- non-crystalline Si–Y–La–O (18.2 at.% Si, 10.5 at.% Y, 7.6 at.% La and 63.6 at.% O): r2SCAN+rVV10 (remark: a learned potential made the glass) specific heat capacity in the harmonic approximation at 500 K 0.599 J g⁻¹ K⁻¹, specific heat capacity in the harmonic approximation at 600 K 0.627 J g⁻¹ K⁻¹
- amorphous Al49Si32Hf19 oxynitride with 20% N: r2SCAN+rVV10 (remark: a learned potential made the glass) specific heat capacity in the harmonic approximation at 500 K 0.657 J g⁻¹ K⁻¹, specific heat capacity in the harmonic approximation at 600 K 0.693 J g⁻¹ K⁻¹
- non-crystalline SiCN:H (16 at.% Si, 58 at.% C, 14 at.% N and 12 at.% H, 2.920 g/cm3): r2SCAN+rVV10 (remark: a learned potential made the glass; the glass is under strong stress; the alloy has partly unmixed) specific heat capacity in the harmonic approximation at 500 K 1.15 J g⁻¹ K⁻¹, specific heat capacity in the harmonic approximation at 600 K 1.29 J g⁻¹ K⁻¹
- a-CaZrMgP (atomic ratio Ca:Zr:Mg:P = 59:20:16:5): DFT (r2SCAN) (remark: a learned potential made the glass; the alloy has partly unmixed) specific heat capacity in the harmonic approximation at 100 K 0.384 J g⁻¹ K⁻¹, specific heat capacity in the harmonic approximation at 150 K 0.452 J g⁻¹ K⁻¹, specific heat capacity in the harmonic approximation at 200 K 0.482 J g⁻¹ K⁻¹, specific heat capacity in the harmonic approximation at 250 K 0.497 J g⁻¹ K⁻¹, specific heat capacity in the harmonic approximation at 300 K 0.506 J g⁻¹ K⁻¹, specific heat capacity in the harmonic approximation at 400 K 0.515 J g⁻¹ K⁻¹
- amorphous Sb40As20Te40: r2SCAN+rVV10 (remark: a learned potential made the glass) specific heat capacity in the harmonic approximation at 100 K 0.177 J g⁻¹ K⁻¹, specific heat capacity in the harmonic approximation at 150 K 0.197 J g⁻¹ K⁻¹, specific heat capacity in the harmonic approximation at 200 K 0.205 J g⁻¹ K⁻¹, specific heat capacity in the harmonic approximation at 250 K 0.209 J g⁻¹ K⁻¹, specific heat capacity in the harmonic approximation at 300 K 0.212 J g⁻¹ K⁻¹, specific heat capacity in the harmonic approximation at 400 K 0.214 J g⁻¹ K⁻¹
- amorphous Nb40Ta30Ti30 oxide: r2SCAN+rVV10 (remark: a learned potential made the glass) specific heat capacity in the harmonic approximation at 100 K 0.174 J g⁻¹ K⁻¹, specific heat capacity in the harmonic approximation at 150 K 0.265 J g⁻¹ K⁻¹, specific heat capacity in the harmonic approximation at 200 K 0.335 J g⁻¹ K⁻¹, specific heat capacity in the harmonic approximation at 250 K 0.389 J g⁻¹ K⁻¹, specific heat capacity in the harmonic approximation at 300 K 0.429 J g⁻¹ K⁻¹, specific heat capacity in the harmonic approximation at 400 K 0.481 J g⁻¹ K⁻¹
- amorphous Zn60In30W10 oxide: r2SCAN+rVV10 (remark: a learned potential made the glass) specific heat capacity in the harmonic approximation at 500 K 0.469 J g⁻¹ K⁻¹, specific heat capacity in the harmonic approximation at 600 K 0.482 J g⁻¹ K⁻¹
- amorphous Ta59Sc23Ti13La5 oxide: r2SCAN+rVV10 (remark: a learned potential made the glass) specific heat capacity in the harmonic approximation at 100 K 0.147 J g⁻¹ K⁻¹, specific heat capacity in the harmonic approximation at 150 K 0.221 J g⁻¹ K⁻¹, specific heat capacity in the harmonic approximation at 200 K 0.279 J g⁻¹ K⁻¹, specific heat capacity in the harmonic approximation at 250 K 0.322 J g⁻¹ K⁻¹, specific heat capacity in the harmonic approximation at 300 K 0.355 J g⁻¹ K⁻¹, specific heat capacity in the harmonic approximation at 400 K 0.397 J g⁻¹ K⁻¹
- a-CoTaB (atomic ratio Co:Ta:B = 82:6:12): DFT (r2SCAN) (remark: a learned potential made the glass) specific heat capacity in the harmonic approximation at 500 K 0.394 J g⁻¹ K⁻¹, specific heat capacity in the harmonic approximation at 600 K 0.399 J g⁻¹ K⁻¹
- non-crystalline Zr–Hf–O (30 at.% Zr, 3.3 at.% Hf and 66.7 at.% O): r2SCAN+rVV10 (remark: a learned potential made the glass) specific heat capacity in the harmonic approximation at 500 K 0.508 J g⁻¹ K⁻¹, specific heat capacity in the harmonic approximation at 600 K 0.524 J g⁻¹ K⁻¹
- non-crystalline GeSeS (atomic ratio Ge:Se:S = 18:24:58): r2SCAN+rVV10 (remark: a learned potential made the glass) specific heat capacity in the harmonic approximation at 100 K 0.274 J g⁻¹ K⁻¹, specific heat capacity in the harmonic approximation at 150 K 0.348 J g⁻¹ K⁻¹, specific heat capacity in the harmonic approximation at 200 K 0.395 J g⁻¹ K⁻¹, specific heat capacity in the harmonic approximation at 250 K 0.423 J g⁻¹ K⁻¹, specific heat capacity in the harmonic approximation at 300 K 0.442 J g⁻¹ K⁻¹, specific heat capacity in the harmonic approximation at 400 K 0.462 J g⁻¹ K⁻¹
- non-crystalline Si–Ge–Al–B–O (16 at.% Si, 10.1 at.% Ge, 4.5 at.% Al, 4.2 at.% B and 65.2 at.% O): r2SCAN+rVV10 (remark: a learned potential made the glass) specific heat capacity in the harmonic approximation at 500 K 0.834 J g⁻¹ K⁻¹, specific heat capacity in the harmonic approximation at 600 K 0.884 J g⁻¹ K⁻¹
- non-crystalline Bi–Te–O (20.2 at.% Bi, 16.5 at.% Te and 63.3 at.% O): r2SCAN+rVV10 (remark: a learned potential made the glass) specific heat capacity in the harmonic approximation at 500 K 0.313 J g⁻¹ K⁻¹, specific heat capacity in the harmonic approximation at 600 K 0.320 J g⁻¹ K⁻¹
- non-crystalline Zn–In–O (37 at.% Zn, 10.4 at.% In and 52.6 at.% O): r2SCAN+rVV10 (remark: a learned potential made the glass) specific heat capacity in the harmonic approximation at 100 K 0.218 J g⁻¹ K⁻¹, specific heat capacity in the harmonic approximation at 150 K 0.307 J g⁻¹ K⁻¹, specific heat capacity in the harmonic approximation at 200 K 0.374 J g⁻¹ K⁻¹, specific heat capacity in the harmonic approximation at 250 K 0.421 J g⁻¹ K⁻¹, specific heat capacity in the harmonic approximation at 300 K 0.453 J g⁻¹ K⁻¹, specific heat capacity in the harmonic approximation at 400 K 0.493 J g⁻¹ K⁻¹
- amorphous Sn13Sb6Ge5Se76: r2SCAN+rVV10 (remark: a learned potential made the glass) specific heat capacity in the harmonic approximation at 500 K 0.284 J g⁻¹ K⁻¹, specific heat capacity in the harmonic approximation at 600 K 0.285 J g⁻¹ K⁻¹
- an amorphous solid of 33.9% Na2O, 66.1% SiO2 by moles: r2SCAN+rVV10 (remark: a learned potential made the glass) specific heat capacity in the harmonic approximation at 500 K 1.03 J g⁻¹ K⁻¹, specific heat capacity in the harmonic approximation at 600 K 1.08 J g⁻¹ K⁻¹
- a-CoBPC (atomic ratio Co:B:P:C = 70:6:17:7): DFT (r2SCAN) (remark: a learned potential made the glass) specific heat capacity in the harmonic approximation at 500 K 0.491 J g⁻¹ K⁻¹, specific heat capacity in the harmonic approximation at 600 K 0.500 J g⁻¹ K⁻¹
- non-crystalline Ta–Ge–Ti–O (16.5 at.% Ta, 8 at.% Ge, 6.1 at.% Ti and 69.4 at.% O): r2SCAN+rVV10 (remark: a learned potential made the glass) specific heat capacity in the harmonic approximation at 500 K 0.437 J g⁻¹ K⁻¹, specific heat capacity in the harmonic approximation at 600 K 0.454 J g⁻¹ K⁻¹
- non-crystalline Y–Al–Hf–O (18 at.% Y, 11.9 at.% Al, 8.4 at.% Hf and 61.7 at.% O): r2SCAN+rVV10 (remark: a learned potential made the glass) specific heat capacity in the harmonic approximation at 500 K 0.501 J g⁻¹ K⁻¹, specific heat capacity in the harmonic approximation at 600 K 0.519 J g⁻¹ K⁻¹
- non-crystalline Zr–Sr–O (28.8 at.% Zr, 6.8 at.% Sr and 64.4 at.% O): r2SCAN+rVV10 (remark: a learned potential made the glass) specific heat capacity in the harmonic approximation at 500 K 0.529 J g⁻¹ K⁻¹, specific heat capacity in the harmonic approximation at 600 K 0.545 J g⁻¹ K⁻¹
- a-CoFeP (atomic ratio Co:Fe:P = 48:30:22): DFT (r2SCAN) (remark: a learned potential made the glass) specific heat capacity in the harmonic approximation at 500 K 0.462 J g⁻¹ K⁻¹, specific heat capacity in the harmonic approximation at 600 K 0.468 J g⁻¹ K⁻¹
- non-crystalline Ta–Te–O (11 at.% Ta, 20.5 at.% Te and 68.5 at.% O): r2SCAN+rVV10 (remark: a learned potential made the glass) specific heat capacity in the harmonic approximation at 100 K 0.157 J g⁻¹ K⁻¹, specific heat capacity in the harmonic approximation at 150 K 0.222 J g⁻¹ K⁻¹, specific heat capacity in the harmonic approximation at 200 K 0.271 J g⁻¹ K⁻¹, specific heat capacity in the harmonic approximation at 250 K 0.308 J g⁻¹ K⁻¹, specific heat capacity in the harmonic approximation at 300 K 0.335 J g⁻¹ K⁻¹, specific heat capacity in the harmonic approximation at 400 K 0.371 J g⁻¹ K⁻¹
- non-crystalline Si–Y–O–N (36.2 at.% Si, 4 at.% Y, 22.1 at.% O and 37.6 at.% N): r2SCAN+rVV10 (remark: a learned potential made the glass) specific heat capacity in the harmonic approximation at 100 K 0.187 J g⁻¹ K⁻¹, specific heat capacity in the harmonic approximation at 150 K 0.323 J g⁻¹ K⁻¹, specific heat capacity in the harmonic approximation at 200 K 0.446 J g⁻¹ K⁻¹, specific heat capacity in the harmonic approximation at 250 K 0.553 J g⁻¹ K⁻¹, specific heat capacity in the harmonic approximation at 300 K 0.642 J g⁻¹ K⁻¹, specific heat capacity in the harmonic approximation at 400 K 0.777 J g⁻¹ K⁻¹
- non-crystalline Al–Hf–Ti–O (24.3 at.% Al, 7.1 at.% Hf, 6 at.% Ti and 62.6 at.% O): r2SCAN+rVV10 (remark: a learned potential made the glass) specific heat capacity in the harmonic approximation at 500 K 0.662 J g⁻¹ K⁻¹, specific heat capacity in the harmonic approximation at 600 K 0.693 J g⁻¹ K⁻¹